CdBeTe2 [I-42d] by a search for surface states (r2SCAN+rVV10) (remark: may differ on a face or cut of like energy) -> surface band gap (semilocal DFT) 2.30 eV
BeGeN2 [Pmc2_1] by a search for surface states (r2SCAN) -> surface band gap (semilocal DFT) 3.87 eV